First-principles data

Formula, Case, Method, Remark, Result
reaction Ni(Me-amd)2* → Ni(Me-amd)* + Me-amd* on Ni/Si-terminated NiSi(111), "Me-amd: N,N'-dimethylacetamidinate", harmonic transition-state theory on rev-vdW-DF2, this method missed its lab check on barriers, "200 °C forward rate constant, log10(k/s⁻¹) 10.7; 300 °C forward rate constant, log10(k/s⁻¹) 11.1; 400 °C forward rate constant, log10(k/s⁻¹) 11.3; log10 of the reverse reaction rate per site in s⁻¹ at unit coverages and 300 °C -0.2; base-10 logarithm of the reactive sticking coefficient at 300 °C 0.0"
CCHCHCHCHCC* + O* -> CCCHCHCHCC* + OH* on Mo (110), -, harmonic transition-state theory on optB88-vdW//rev-vdW-DF2, the same calculation in rev-vdW-DF2 missed its lab check on barriers, log10 of the forward rate constant in site⁻¹ s⁻¹ at 200 °C and unit coverages -7.6; log10 of the forward rate constant in site⁻¹ s⁻¹ at 300 °C and unit coverages -4.0; log10 of the forward rate constant in site⁻¹ s⁻¹ at 400 °C and unit coverages -1.4; log10 of the reverse reaction rate per site in s⁻¹ at unit coverages and 300 °C 4.0
elementary step CH₃O* + * → CH₃* + O* on Cu(111), -, harmonic transition-state theory on RPBE//rev-vdW-DF2, -, "200 °C forward rate constant, log10(k/s⁻¹) -5.9; 300 °C forward rate constant, log10(k/s⁻¹) -2.6; 400 °C forward rate constant, log10(k/s⁻¹) -0.3; log10 of the reverse reaction rate per site in s⁻¹ at unit coverages and 300 °C 3.1"
cleavage of Ti(CH₃)Cl₃* into TiCl₃* and CH₃* on γ-TiAl(110) terminated by Al, -, harmonic transition-state theory on optB88-vdW//rev-vdW-DF2, the same calculation in rev-vdW-DF2 missed its lab check on barriers, "200 °C forward rate constant, log10(k/s⁻¹) 6.5; 300 °C forward rate constant, log10(k/s⁻¹) 7.8; 400 °C forward rate constant, log10(k/s⁻¹) 8.7; log10 of the reverse reaction rate per site in s⁻¹ at unit coverages and 300 °C 9.3; base-10 logarithm of the reactive sticking coefficient at 300 °C 0.0"
the reaction CH3C(O)2CHC(CH3)O* + O* → CH3C(O)2CHC(CH2)O* + OH* on Rh(211), -, harmonic transition-state theory on r2SCAN+rVV10//rev-vdW-DF2, the same calculation in rev-vdW-DF2 missed its lab check on barriers; the slab's lower magnetic state isn't used, log10 of the forward rate constant in site⁻¹ s⁻¹ at 200 °C and unit coverages 2.1; log10 of the forward rate constant in site⁻¹ s⁻¹ at 300 °C and unit coverages 3.9; log10 of the forward rate constant in site⁻¹ s⁻¹ at 400 °C and unit coverages 5.1; log10 of the reverse reaction rate per site in s⁻¹ at unit coverages and 300 °C -1.7
reaction cymene* + O* → cyclo[C(CH(CH3)2)CHCHC(CH2)CHCH]* + OH* on Ru(0001), cymene: p-cymene, harmonic transition-state theory on rev-vdW-DF2, this method missed its lab check on barriers, log10 of the forward rate constant in site⁻¹ s⁻¹ at 200 °C and unit coverages 1.2; log10 of the forward rate constant in site⁻¹ s⁻¹ at 300 °C and unit coverages 3.3; log10 of the forward rate constant in site⁻¹ s⁻¹ at 400 °C and unit coverages 4.8; log10 of the reverse reaction rate per site in s⁻¹ at unit coverages and 300 °C 4.4
elementary step CHNHC* + * → CHNC* + H* on Ir(111), -, harmonic transition-state theory on r2SCAN+rVV10//rev-vdW-DF2, the same calculation in rev-vdW-DF2 missed its lab check on barriers, "200 °C forward rate constant, log10(k/s⁻¹) 0.4; 300 °C forward rate constant, log10(k/s⁻¹) 2.6; 400 °C forward rate constant, log10(k/s⁻¹) 4.2; log10 of the reverse reaction rate per site in s⁻¹ at unit coverages and 300 °C 2.7"
the reaction SiCl2I* → SiCl2* + I* on Si-terminated CoSi2(111), -, harmonic transition-state theory on optB88-vdW//rev-vdW-DF2, the same calculation in rev-vdW-DF2 missed its lab check on barriers, "200 °C forward rate constant, log10(k/s⁻¹) 11.4; 300 °C forward rate constant, log10(k/s⁻¹) 11.5; 400 °C forward rate constant, log10(k/s⁻¹) 11.7; log10 of the reverse reaction rate per site in s⁻¹ at unit coverages and 300 °C 8.5"
reaction Ti(N(CH3)2)2(NH3)Cl* → Ti(N(CH3)2)2(HCl)(NH2)* on N/Ti-terminated TiN(100), -, harmonic transition-state theory on r2SCAN+rVV10//rev-vdW-DF2, the same calculation in rev-vdW-DF2 missed its lab check on barriers, "200 °C forward rate constant, log10(k/s⁻¹) -4.1; 300 °C forward rate constant, log10(k/s⁻¹) -0.9; 400 °C forward rate constant, log10(k/s⁻¹) 1.3"
reaction Ru(cyclo[CH2CHCHCHCHCH])* → Ru* + cyclo[CH2CHCHCHCHCH]* on Ru/Si-terminated CsCl-type RuSi(110), -, harmonic transition-state theory on rev-vdW-DF2, this method missed its lab check on barriers; a much lower path may exist; DFT didn't follow the whole path, "200 °C forward rate constant, log10(k/s⁻¹) -8.0; 300 °C forward rate constant, log10(k/s⁻¹) -4.5; 400 °C forward rate constant, log10(k/s⁻¹) -2.1; log10 of the reverse reaction rate per site in s⁻¹ at unit coverages and 300 °C 6.3"
dissociation step *AlH(CH₃)Cl → *AlHCl + *CH₃ on the (110) facet of NiAl terminated by both Al and Ni, -, harmonic transition-state theory on optB88-vdW//rev-vdW-DF2, the same calculation in rev-vdW-DF2 missed its lab check on barriers, "200 °C forward rate constant, log10(k/s⁻¹) 3.9; 300 °C forward rate constant, log10(k/s⁻¹) 5.3; 400 °C forward rate constant, log10(k/s⁻¹) 6.3; log10 of the reverse reaction rate per site in s⁻¹ at unit coverages and 300 °C 12.3; base-10 logarithm of the reactive sticking coefficient at 300 °C 0.0"
surface reaction Mo(NH₂)F₂(ads) → Mo(HF)(NH)F(ads) on Mo/N-terminated β-Mo₂N(001), -, harmonic transition-state theory on optB88-vdW//rev-vdW-DF2, the same calculation in rev-vdW-DF2 missed its lab check on barriers, "200 °C forward rate constant, log10(k/s⁻¹) -1.8; 300 °C forward rate constant, log10(k/s⁻¹) 0.9; 400 °C forward rate constant, log10(k/s⁻¹) 2.8; log10 of the reverse rate constant in s⁻¹ at 300 °C 11.1"
the reaction WO(N(CH3)2)* → W(N(CH3)2)* + O* on W(110), -, harmonic transition-state theory on RPBE//rev-vdW-DF2, -, "200 °C forward rate constant, log10(k/s⁻¹) -0.8; 300 °C forward rate constant, log10(k/s⁻¹) 1.7; 400 °C forward rate constant, log10(k/s⁻¹) 3.4; log10 of the reverse reaction rate per site in s⁻¹ at unit coverages and 300 °C 5.7"
reaction Ru(Me-amd)(CO)* → Ru(Me-amd)* + CO* on Al-terminated RuAl(100), "Me-amd: N,N'-dimethylacetamidinate", harmonic transition-state theory on r2SCAN+rVV10//rev-vdW-DF2, the same calculation in rev-vdW-DF2 missed its lab check on barriers, "200 °C forward rate constant, log10(k/s⁻¹) -10.9; 300 °C forward rate constant, log10(k/s⁻¹) -6.4; 400 °C forward rate constant, log10(k/s⁻¹) -3.2; log10 of the reverse reaction rate per site in s⁻¹ at unit coverages and 300 °C 12.5"
"TaN(10-11) surface reaction Ta(NH₂)Br₅* → Ta(NH₂)Br₄* + Br* (ε phase, N-terminated slab)", -, harmonic transition-state theory on RPBE//rev-vdW-DF2, "no saddle, as the path falls straight to the products; a reactant or product has no intact minimum; further bonds break past the saddle", "200 °C forward rate constant, log10(k/s⁻¹) 12.1; 300 °C forward rate constant, log10(k/s⁻¹) 12.1; 400 °C forward rate constant, log10(k/s⁻¹) 12.1"
surface reaction CH₃NCCH₂(a) → CH₃NC(a) + CH₂(a) on Si-terminated MnP-structured RhSi(011) (axes b < a < c), -, harmonic transition-state theory on rev-vdW-DF2, this method missed its lab check on barriers, "200 °C forward rate constant, log10(k/s⁻¹) 0.0; 300 °C forward rate constant, log10(k/s⁻¹) 2.3; 400 °C forward rate constant, log10(k/s⁻¹) 4.0; log10 of the reverse reaction rate per site in s⁻¹ at unit coverages and 300 °C 8.9; base-10 logarithm of the reactive sticking coefficient at 300 °C 0.0"
the reaction AlH(N(CH3)2)2* → Al(N(CH3)2)2* + H* on Al/Sc-terminated Al3Sc(111), -, harmonic transition-state theory on RPBE//rev-vdW-DF2, -, "200 °C forward rate constant, log10(k/s⁻¹) 10.6; 300 °C forward rate constant, log10(k/s⁻¹) 11.1; 400 °C forward rate constant, log10(k/s⁻¹) 11.5; log10 of the reverse reaction rate per site in s⁻¹ at unit coverages and 300 °C 8.9; base-10 logarithm of the reactive sticking coefficient at 300 °C -0.1"
cyclo[CH(SiCl)CHCHCHCH]* ⟶ (Cp)* + SiCl* on NbSi₂(10-12) with Si termination, -, harmonic transition-state theory on r2SCAN+rVV10//rev-vdW-DF2, "the same calculation in rev-vdW-DF2 missed its lab check on barriers; the barrier may be too low, as DFT didn't follow the whole path", "200 °C forward rate constant, log10(k/s⁻¹) 8.1; 300 °C forward rate constant, log10(k/s⁻¹) 9.2; 400 °C forward rate constant, log10(k/s⁻¹) 9.9; log10 of the reverse reaction rate per site in s⁻¹ at unit coverages and 300 °C 4.2"
reaction Cu(hfac)2* → Cu(CF3C(O)CC(CF3)O)(hfac)* + H* on Al-terminated θ-CuAl2(001) precovered with 2.7 CH3 per nm², "1.83 nm² cell, hfac: hexafluoroacetylacetonate", harmonic transition-state theory on RPBE//rev-vdW-DF2, "the surface itself rearranges; it may split as it lands; the barrier may be too high, as the path starts above the reactants' lowest state; may be too fast, as any rise to the separated fragments isn't counted", "200 °C forward rate constant, log10(k/s⁻¹) -14.2; 300 °C forward rate constant, log10(k/s⁻¹) -9.4; 400 °C forward rate constant, log10(k/s⁻¹) -6.0"
the reaction cyclo[CCHCHCHCHCH]* → cyclo[CCCHCHCHCH]* + H* on Si-terminated TiSi(210) (axes b < c < a), -, harmonic transition-state theory on rev-vdW-DF2, this method missed its lab check on barriers, "200 °C forward rate constant, log10(k/s⁻¹) 4.4; 300 °C forward rate constant, log10(k/s⁻¹) 6.0; 400 °C forward rate constant, log10(k/s⁻¹) 7.1; log10 of the reverse reaction rate per site in s⁻¹ at unit coverages and 300 °C 8.0"
"surface reaction SiI₂N(CH₃)₂(ad) → N(CH₃)₂(ad) + SiI₂(ad) on Si-terminated TiSi₂(021) (C49 phase, axis order a < c < b)", -, harmonic transition-state theory on optB88-vdW//rev-vdW-DF2, the same calculation in rev-vdW-DF2 missed its lab check on barriers; the saddle has no imaginary mode on a rigid slab; further bonds break past the saddle, "200 °C forward rate constant, log10(k/s⁻¹) 9.8; 300 °C forward rate constant, log10(k/s⁻¹) 10.4; 400 °C forward rate constant, log10(k/s⁻¹) 10.8"
the reaction RhCl(PF3)2* → RhCl(PF3)* + PF3* on Al/Rh-terminated RhAl(110), -, harmonic transition-state theory on optB88-vdW//rev-vdW-DF2, "the same calculation in rev-vdW-DF2 missed its lab check on barriers; it probably has a faster way to split; only an estimate, as no saddle converged", "200 °C forward rate constant, log10(k/s⁻¹) 7.7; 300 °C forward rate constant, log10(k/s⁻¹) 8.7; 400 °C forward rate constant, log10(k/s⁻¹) 9.5; log10 of the reverse reaction rate per site in s⁻¹ at unit coverages and 300 °C 0.8; base-10 logarithm of the reactive sticking coefficient at 300 °C 0.0"
elementary step HCHO* + * → CH₂* + O* on Pt(111), -, harmonic transition-state theory on optB88-vdW//rev-vdW-DF2, the same calculation in rev-vdW-DF2 missed its lab check on barriers, "200 °C forward rate constant, log10(k/s⁻¹) -2.0; 300 °C forward rate constant, log10(k/s⁻¹) 0.7; 400 °C forward rate constant, log10(k/s⁻¹) 2.6; log10 of the reverse reaction rate per site in s⁻¹ at unit coverages and 300 °C 2.2; base-10 logarithm of the reactive sticking coefficient at 300 °C -11.5"
SiCl₂CH₃* decomposition to CH₃* + SiCl₂* on an Si-terminated IrSi(011) slab with axes labelled so that b < a < c, -, harmonic transition-state theory on r2SCAN+rVV10//rev-vdW-DF2, the same calculation in rev-vdW-DF2 missed its lab check on barriers, "200 °C forward rate constant, log10(k/s⁻¹) 2.9; 300 °C forward rate constant, log10(k/s⁻¹) 4.6; 400 °C forward rate constant, log10(k/s⁻¹) 5.8; log10 of the reverse reaction rate per site in s⁻¹ at unit coverages and 300 °C 0.0"
the reaction C2H6* → C2H5* + H* on Si-terminated hexagonal MoSi2(10-11), -, harmonic transition-state theory on r2SCAN+rVV10//rev-vdW-DF2, the same calculation in rev-vdW-DF2 missed its lab check on barriers, "200 °C forward rate constant, log10(k/s⁻¹) -2.8; 300 °C forward rate constant, log10(k/s⁻¹) -0.4; 400 °C forward rate constant, log10(k/s⁻¹) 1.2; log10 of the reverse reaction rate per site in s⁻¹ at unit coverages and 300 °C -3.7; base-10 logarithm of the reactive sticking coefficient at 300 °C -12.3"
the reaction SiBr3* → SiBr2* + Br* on Si-terminated ZrSi2(021) (axes c < a < b), -, harmonic transition-state theory on optB88-vdW//rev-vdW-DF2, the same calculation in rev-vdW-DF2 missed its lab check on barriers; no saddle was found on the path, "200 °C forward rate constant, log10(k/s⁻¹) 10.1; 300 °C forward rate constant, log10(k/s⁻¹) 10.8; 400 °C forward rate constant, log10(k/s⁻¹) 11.2; log10 of the reverse reaction rate per site in s⁻¹ at unit coverages and 300 °C 4.3"